DFT results

Compound; Case; Theory; Remark; E(+3/+2) − E_V, with E_V of amorphous In2O3 [eV]
an O vacancy with added S near the interface of amorphous HfO2 on amorphous In2O3; 2.0 Å into the amorphous HfO2 from interface 1; TASK; "one site in one model; a metastable level in HSE06; includes a wider rearrangement of the stack; the same calculation in HSE06 missed its lab check"; 0.09